Computed values

According to WC, a (001)-oriented surface of indium phosphide (InP) (P42/mnm) (10.4 Å slab) has an electron affinity of 4.37 eV. Experiment gives InP (cubic, F-43m) an electron affinity of 4.4 eV.
According to hybrid DFT (HSE06), the (101) surface of CaCl2 (P42/mnm) (13.9 Å film) has an electron affinity of 1.81 eV.
At the DFT (r2SCAN) level, NH4At (110) (P-43m) (6.2 Å slab) shows an electron affinity of 2.18 eV.
According to DFT (r2SCAN), a 2D sheet of InGa2Te2Se (Cm) (2-layer-thick film) has an electron affinity of 3.72 eV.
At the r²SCAN+SOC level, a (001)-oriented surface of titanium diselenide (TiSe2) (Fd-3m) (5.0 Å slab) shows an electron affinity of 5.11 eV.
According to DFT (r2SCAN), InAl3P3Sb (11-20) (R3m) (4.1 Å slab) has an electron affinity of 3.59 eV.
At the DFT (r2SCAN) level, CsBeCl3 (110) (C2/m) (20.9 Å slab) shows an electron affinity of 0.56 eV.
According to DFT (PBEsol), CaLaAgTe3 (010) (P21/m) (8.7 Å slab) has an electron affinity of 3.74 eV.
At the PBEsol+D3(BJ) level, a (001) surface slab of CuBiO3 (thickness t ≈ 13 Å (ordered-cell indices)) shows an electron affinity of 4.95 eV.
At the HISS level, Ti2RuNiSb2 (110) (I-42d) (4.2 Å slab) shows an electron affinity of 3.58 eV.
According to DFT (r2SCAN), Li3AlGa2O6 (010) (Cm) (4.6 Å slab) has an electron affinity of 3.56 eV.
According to hybrid DFT (HSE06), the (11-20) surface of MgPbSnSe3 (P3m1) (8.3 Å film) has an electron affinity of 3.23 eV.